First-principles data

With LAK on r2SCAN geometries, we obtain for an In atom (neighbours O at 2.06, 2.10, 2.12, 2.18, 2.28 and 2.43 Å; nearest metal Ga at 3.15 Å; 4.6 Å from the defect) at an O vacancy (charge +1; the missing O was bonded to 1 In and 2 Ga; nearest metals In at 2.1 Å, Ga at 2.2 Å, Ga at 2.4 Å, Ga at 3.2 Å and In at 3.8 Å) in amorphous 3:2:1 indium-gallium-zinc oxide (remark: not checked against measurements; a learned potential made the glass; the isotropic part lacks core polarization; this form is never the stable one in HSE06) a ¹¹⁵In Fermi contact hyperfine coupling of 46.0 MHz, a ¹¹⁵In hyperfine coupling tensor principal component (smallest in magnitude) of 43.9 MHz, an intermediate-magnitude principal value of the ¹¹⁵In hyperfine tensor of 44.3 MHz and a largest-magnitude eigenvalue of the In-115 hyperfine matrix of 49.8 MHz.
With detailed balance with unit sticking on optB88-vdW//rev-vdW-DF2, we obtain for F adatom on Ir(211) (remark: the same calculation in rev-vdW-DF2 missed its lab check on binding energies) a log10(k_des/s⁻¹) at 200 °C of -29.9, a log10(k_des/s⁻¹) at 300 °C of -22.2 and a log10(k_des/s⁻¹) at 400 °C of -16.8.
With r2SCAN+rVV10, we obtain for a single F adatom on bare NiSi(010), in the setting Pnma, whose b is the shortest axis (remark: this method missed its lab check on barriers; the search for paths was incomplete; probably depends on the cell's size; the thin slab distorts; the surface is metastable, as it has a lower form) a hopping barrier along the easiest diffusion direction of 1.034 eV and an adatom migration barrier for hopping in the second most favorable direction of 2.167 eV.
Calculations on a Ga atom (bonded to 4 O; to 5 O without the defect; 2.45 Å from the defect) at an O vacancy holding one H (charge +1; as H on metal; the missing O was bonded to 2 Ga and 2 Zn; nearest metals Zn at 1.8 Å, Zn at 2.0 Å, Ga at 2.5 Å, Zn at 3.0 Å and Ga at 3.0 Å) in amorphous oxide of Ga and Zn in the atomic ratio 1:1 with r2SCAN (remark: such values missed their lab check; a learned potential made the glass) yield a ⁷¹Ga C_Q of -16.8 MHz and an asymmetry parameter of the nuclear quadrupole interaction of 0.82.
With r2SCAN ΔSCF on r2SCAN+rVV10 geometries, we obtain for a Cl atom (bonded to Al of the surface) of the adsorbed product of the step MoCl5 → MoCl4* + Cl* on bare Al(111) (coverage 0.91 per nm²) (remark: its lab check passed, but had no case like this; the product may have lower forms) a Cl 2p3/2 binding energy (referenced to the Fermi level, calibrated to one measured line) of 197.98 eV.
Calculations on Sb on In's site in ZnInGaO4 (R3m) (ordered model, charge +2, no free-carrier scattering, 1e20 defects/cm³, averaged over directions) with HSE06 (partly with r2SCAN force constants) + T-matrix and Boltzmann transport (remark: the same calculation in r2SCAN missed its lab check on dopants that give free carriers; the defect's scattering is probably a little low; the real, disordered material conducts heat much less well) yield a k_L (T = 300 K, boundary scattering length 20 nm) of 5.38 W/m·K, a k_L (T = 300 K, boundary scattering length 100 nm) of 9.51 W/m·K and a k_L (T = 300 K, boundary scattering length 1000 nm) of 16.2 W/m·K.
Calculations on Zr on Cd's site in wurtzite CdSe (P63mc) (with the pure elements as reservoirs) with rev-vdW-DF2 with HSE06 band edges (remark: not checked against measurements) yield an E_form (E_F at midgap) of -1.38 eV and a preferred defect charge q with the electron chemical potential at mid-gap of 2 e.
With B2GP-PLYP-D3(BJ)//ωB97X-D3(BJ), we obtain for the gas-phase ion-pair formation e⁻ + HfS → Hf⁺ + S⁻ + e⁻ (remark: not checked against measurements; includes a large, rough spin-orbit shift; an atom's spin-orbit lowering may be too small) a thermochemical threshold at 0 K of 10.59 eV.
With HSE06 on r2SCAN+rVV10 geometries, we obtain for a free-standing (-101) slab of monoclinic (P21/c) Hf0.5Zr0.5O2 with 5 cation layers (Hf and Zr alternating from plane to plane, clean and uncapped) (remark: not checked against measurements; the k-mesh can miss a band edge) a depth of the bulk conduction band minimum below the higher of the two surface vacuum levels of 2.45 eV and an electron affinity from the bulk CBM at the surface with the lower vacuum level of 2.41 eV.
Calculations on an O atom (bonded to 2 Si at 1.58 to 1.82 Å with an angle of 89°; 2.4 Å from the defect's centre; 2.3 Å into the amorphous SiO2 from the interface) at interstitial O (charge -2; 4.1 Å into the amorphous SiO2 from the interface) in a stack of o-HfO2(100) on a-SiO2 with r2SCAN ΔSCF on HSE06 geometries (remark: atoms' shifts narrowly missed their lab check; one small model of the interface; atoms move off their sites; not converged with the cell's size) yield an O 1s chemical shift relative to the same atom in the absence of the defect of -3.13 eV.
With optB88-vdW//rev-vdW-DF2, we obtain for CH3C/Ru(10-11) (in-plane cell area 0.93 nm²) an adlayer formation energy per adsorbate at 1.1/nm², with gaseous CH4 and H2 as reference states of 0.52 eV, an adlayer formation energy per adsorbate at 3.2/nm², with gaseous CH4 and H2 as reference states of 0.57 eV, an adlayer formation energy per adsorbate at 4.3/nm², with gaseous CH4 and H2 as reference states of 0.65 eV, an adlayer formation energy per adsorbate at 5.4/nm², with gaseous CH4 and H2 as reference states of 0.72 eV, an adlayer formation energy per adsorbate at 6.5/nm², with gaseous CH4 and H2 as reference states of 0.77 eV and an adlayer formation energy per adsorbate at 7.6/nm², with gaseous CH4 and H2 as reference states of 0.83 eV.
With HSE06-D3(BJ)//r2SCAN+rVV10, we obtain for the reaction O-H* + SiMe3(NC4H8) → O-SiMe3* + pyrrolidine (first ligand exchange) on hydroxylated (101) surface of α-cristobalite SiO2, 4.9 OH nm⁻², all single silanols (A = 1.63 nm² per surface cell) (remark: r2SCAN+rVV10 missed its lab check on barriers; a higher saddle may lie on the way; a lower path may exist; includes a rearrangement after desorption) an energetic span of the reaction path, desorption included (largest rise from any state to a later one) of 0.54 eV.